* monoclinic HgAg2SiSeS3 (Cm): HSE calculated minimum direct band gap 1.52 eV, calculated band gap in the presence of spin-orbit coupling 1.33 eV